crystal & functional & remark & result \\
\hline
amorphous Hf22.1La13.5O64.4 & r²SCAN+rVV10 & a learned potential made the glass & average BEC of Hf 4.84 e; average BEC of La 4.25 e; average BEC of O -2.55 e \\
amorphous Nb47Bi24La15Zn14 oxide & r²SCAN+rVV10 & a learned potential made the glass & average BEC of Bi 4.41 e; average BEC of La 4.49 e; average BEC of Nb 5.73 e; average BEC of O -2.51 e; average BEC of Zn 2.33 e \\